| compound | symmetry | functional | calculated band gap [eV] |
|---|---|---|---|
| monoclinic Cu$_{4}$AlGa$_{2}$BS$_{8}$ | C2, monoclinic | LDA | 1.34 |